Computed values

LAK on r2SCAN geometries run on amorphous indium zinc oxide with an atomic In:Zn ratio of 5:1, O atom (bonded to 3 In and 1 Zn; 3.10 Å from the defect) at interstitial H (charge -1; as H on metal; nearest metals In at 1.9 Å, In at 2.0 Å, In at 2.2 Å, In at 3.2 Å and Zn at 3.3 Å) (remark: such values missed their lab check; a learned potential made the glass; usually not the lowest form at this charge) finished: oxygen-17 quadrupolar coupling C_Q = -1.63 MHz